Simulation summary

Task: estimate the DD-PBE0 on HSE06 geometries result for substitutional Pd on the Si site (Pd_Si) in β-Si3N4 (space group #176) (charge +1, spin 1/2, about Cs symmetry, nucleus: Pd with 4 N at 1.83 to 1.98 Å, part of the defect and with the most spin) (remark: transition-metal guests' couplings missed their lab check; the orbital term is left out, and may be large).
Answer: b(¹⁰⁵Pd) [A∥ = a + 2b] 18.9 MHz